Computed values

bare Si(100), with buckled dimers (p(2×2)), band of the bend of CH bonded to two C and Hf (the 5th highest in wavenumber of 6 such; 2 modes per cell) at the reacting site after the step HfCp(NMe2)3 → Hf(C5H5)(NMe2)2* + NMe2*, 1.2 nm² cell by DFT (PBEsol) (remark: not checked against measurements; the product may have lower forms; rough, from few k-points) → infrared intensity per cell, sum of the two in-plane polarizations 73 km/mol
clean Si0.25Ge0.75(001)-2×1, band of the bend of SiH bonded to two Cl and Si (the higher in wavenumber of 2 such; one mode per cell) at the reacting site after the step SiH2Cl2(g) → SiHCl2* + H* (at the two atoms of one dimer (bare Si and bare Si)), 2.5 nm² cell by r²SCAN+rVV10 (remark: not checked against measurements; the product may have lower forms) → infrared band strength per cell for out-of-plane polarisation 0.1 km/mol
Ge(001)-(2×1):H surface (termination intact outside the sites involved), band of the symmetric stretch of H bonded to B and Ge (mixed with the antisymmetric stretch of H bonded to B and Ge; one mode per cell) at the reacting site after the step B2H6(g) → BH3* + BH3(g) (at the two atoms of one dimer (bare Ge and bare Ge)), 2.6 nm² cell by rev-vdW-DF2 (remark: not checked against measurements; the product may have lower forms) → infrared band strength per cell for out-of-plane polarisation 21 km/mol
α-cristobalite SiO2(101) surface with 4.9 single silanol groups per nm², band of the antisymmetric C-H stretch of CH3 bonded to Si (6 modes per cell) at the reacting site before the step O-SiMe3* + SiH(NMe2)3 → O-SiH(NMe2)2* + SiMe3(NMe2) (earlier: SiMe3(NMe2) binds at O-H and loses NMe2 as HNMe2), 1.6 nm² cell by r²SCAN+rVV10 (remark: not checked against measurements) → infrared band strength per cell for out-of-plane polarisation 17 km/mol
pristine Rh(111) slab, band of the bend of OH bonded to three Rh (mixed with the antisymmetric Rh-O stretch of OH bonded to three Rh; 2 modes per cell) at the reacting site after the step H2O → OH* + H* (H2O dissociates at a bond to H), 1.0 nm² cell by DFT (PBEsol) (remark: not checked against measurements; the product may have lower forms) → infrared band strength per cell for out-of-plane polarisation 0.0 km/mol
(0001)-oriented β-Si3N4 with 6.0 NH2 and 6.0 NH surface species per nm², band of the antisymmetric N-H stretch of NH2 bonded to Hf (the higher in wavenumber of 2 such; one mode per cell) at the reacting site after the step N-HfCl2(NH2)* + NH3 → N-HfCl(NH2)2* + HCl (earlier: HfCl4 binds at N-H and loses Cl as HCl, then NH3 replaces the grafted group's Cl with NH2, releasing HCl), 1.5 nm² cell by DFT (PBEsol) (remark: not checked against measurements; the product may have lower forms; rough, from few k-points) → infrared intensity per cell, sum of the two in-plane polarizations 1.0 km/mol
OH-terminated amorphous InGaZnO4 (6.9 OH nm⁻²), band of the bend of OH bonded to In and Zr (the 2nd highest in wavenumber of 3 such; one mode per cell) at the reacting site after the step O-ZrCl3* + H2O → O-ZrCl2(OH)* + HCl (earlier: ZrCl4 binds at O-H and loses Cl as HCl), 1.2 nm² cell by r²SCAN+rVV10 (remark: not checked against measurements; one small patch, and a learned potential made the glass; other bonds also changed, which the equation doesn't show; the product may have lower forms) → infrared band strength per cell for out-of-plane polarisation 65 km/mol
a-Al2O3 surface at a coverage of 7.2 F atoms per nm², band of the antisymmetric Al-F stretch of F bonded to two Al (one mode per cell), 1.1 nm² cell by rev-vdW-DF2 (remark: not checked against measurements; one small patch, and a learned potential made the glass; less sure, as it couples to atoms that were held) → infrared band strength per cell for out-of-plane polarisation 1.6 km/mol
hydroxylated (-111)-oriented monoclinic HfO2 surface with 2.3 × 10¹⁴ terminal and 2.3 × 10¹⁴ bridging OH per cm², band of the O-H stretch of hydrogen-bonded OH bonded to two Hf (the higher in wavenumber of 2 such; one mode per cell) at the reacting site after the step O-H* + MoF6 → O-MoF5* + HF, 1.3 nm² cell by DFT (PBEsol) (remark: not checked against measurements; other bonds also changed, which the equation doesn't show; the product may have lower forms; rough, from few k-points) → infrared intensity per cell, sum of the two in-plane polarizations 380 km/mol
bare h-La2O3(0001), band of the rock of CH3 bonded to N (mixed with the N-C stretch of CH3 bonded to N; the highest in wavenumber of 4 such; one mode per cell) at the reacting site after the step SiMe3(NMe2) → SiMe3* + NMe2*, 1.2 nm² cell by r²SCAN+rVV10 (remark: not checked against measurements; the product may have lower forms) → infrared band strength per cell for out-of-plane polarisation 7.7 km/mol
Ir(111) with fcc-site O at one-quarter-monolayer coverage in a (2×2) arrangement, band of the twist of CH2 bonded to C and Ir (mixed with the twist of CH2 bonded to two C; wag of CH2 bonded to C and Ir; one mode per cell) at the reacting site after the step Ru(EtCp)2 → C14H17Ru* + H* (Ru(EtCp)2 dissociates at a C-H bond of an ethyl's CH3), 1.0 nm² cell by rev-vdW-DF2 (remark: not checked against measurements; the product may have lower forms) → infrared band strength per cell for out-of-plane polarisation 0.4 km/mol
pristine Mo(110) slab, band of the twist of NH2 bonded to two Mo (mixed with the rock of NH2 bonded to two Mo; wag of NH2 bonded to two Mo; the lower in wavenumber of 2 such; one mode per cell) at the reacting site after the step N2H4 → NH2* + NH2* (N2H4 dissociates at its N-N bond), 1.1 nm² cell by DFT (PBEsol) (remark: not checked against measurements; the product may have lower forms) → infrared band strength per cell for out-of-plane polarisation 0.0 km/mol
pristine Ru(0001) slab, band of the symmetric Ru-C stretch of CH3 bonded to three Ru (one mode per cell) at the reacting site after the step OMe* → O* + CH3* (earlier: OMe is adsorbed alone), 1.0 nm² cell by rev-vdW-DF2 (remark: not checked against measurements; the product may have lower forms) → infrared band strength per cell for out-of-plane polarisation 0.3 km/mol
one-third dissociated H2S monolayer on zinc-blende ZnS(110) (one molecule per surface Zn, fragments SH and H), band of the Mo-S stretch of S bonded to Mo and Zn (one mode per cell) at the reacting site after the step S-H* + MoO2Cl2 → S-MoO2Cl* + HCl, 1.2 nm² cell by DFT (PBEsol) (remark: not checked against measurements; the product may have lower forms; rough, from few k-points) → infrared intensity per cell, sum of the two in-plane polarizations 57 km/mol
AlN(10-10), with one OH on each top Al and one H on each top N, band of the Al-O stretch of OH bonded to Al (mixed with the motion of the slab's own bonds; one mode per cell) at the reacting site after the step O-H* + Hf(NMe2)4 → O-Hf(NMe2)3* + HNMe2, 0.9 nm² cell by rev-vdW-DF2 (remark: not checked against measurements; the product may have lower forms) → infrared band strength per cell for out-of-plane polarisation 6.0 km/mol
bare rutile-type SnO2(110), band of the antisymmetric Sn-O stretch of O bonded to Hf and three Sn (the higher in wavenumber of 2 such; one mode per cell) at the reacting site after the step HfCl4 → HfCl3* + Cl*, 1.3 nm² cell by DFT (PBEsol) (remark: not checked against measurements; the product may have lower forms; less sure, as it couples to atoms that were held) → infrared band strength per cell for out-of-plane polarisation 17 km/mol
pristine Al(111) slab, band of the C-H stretch of CH bonded to two C and Ru (5 modes per cell) at the reacting site after the step RuCp2 → Ru(C5H5)* + C5H5*, 1.1 nm² cell by DFT (PBEsol) (remark: not checked against measurements; the product may have lower forms) → infrared band strength per cell for out-of-plane polarisation 2.2 km/mol